Calculations on NiAg2Cu4 (I4mm) (-4.5% biaxial strain in the (001) plane, other dimensions held) with GGA-PBEsol yield a density of states within about 0.2 eV of the Fermi level of 0.342 states/eV per atom.